Calculated properties

When the N–Y complex (N_O–Y_Zr) in zircon (ZrSiO₄) (charge 0, spin 1, about Cs symmetry, nucleus: Zr with 7 O at 2.06 to 2.30 Å and 1 N at 2.26 Å, 2.26 Å from the atom with the most spin) is calculated with r2SCAN on HSE06 geometries, the ⁹¹Zr nuclear quadrupole coupling constant (NQCC) is -16.3 MHz and the N↑ − N↓ in the atom's Voronoi cell is -0.022 electrons.
When the Ga–Ta complex (Ga_Hf–Ta_Hf) in ordered Hf₀.₅Zr₀.₅O₂ (#7) (polar orthorhombic phase, Hf and Zr in alternate (001) planes, charge +1, spin 1/2, about C1 symmetry, nucleus: Zr with 7 O at 2.01 to 2.35 Å, 2.35 Å from the atom with the most spin) is calculated with PBEsol on HSE06 geometries (remark: a lower, rearranged state exists), the ⁹¹Zr nuclear quadrupole coupling constant (NQCC) is -41.1 MHz and the N↑ − N↓ in the atom's Voronoi cell is -0.006 electrons.
We ran PBEsol on HSE06 geometries on Ga on Zr's site next to a vacancy of O in monoclinic ZrO2 (P21/c) (charge 0, spin 1/2, on the O site with 3 Zr at a mean 2.09 Å, about C1 symmetry, nucleus: Zr with 7 O at 2.06 to 2.29 Å, 3.4 Å from the atom with the most spin) (remark: not checked against measurements; this charge is never the stable one) and found that its ⁹¹Zr nuclear quadrupole coupling constant (NQCC) is -27.7 MHz.
When the Si–Zr complex (Si_Hf–Zr_Hf) in baddeleyite-type hafnium oxide (charge -1, spin 1/2, about C1 symmetry, nucleus: Zr with 7 O at 2.09 to 2.22 Å, part of the defect, 3.33 Å from the atom with the most spin) is calculated with r2SCAN on HSE06 geometries, the ⁹¹Zr nuclear quadrupole coupling constant (NQCC) is 33.1 MHz and the N↑ − N↓ in the atom's Voronoi cell is 0.009 electrons.